Simulation summary

According to PBEsol on HSE06 geometries, a Cl–F defect pair (Cl_O–F_i) in m-zirconium(IV) oxide (charge +1, spin 1/2, on the O site with 3 Zr at a mean 2.09 Å, about C1 symmetry, nucleus: Zr with 7 O at 2.06 to 2.26 Å, 2.26 Å from the atom with the most spin) (remark: this charge is never the stable one) has a ⁹¹Zr nuclear quadrupole coupling constant (NQCC) of -19.1 MHz and a Voronoi atomic spin population ρ of -0.004 electrons.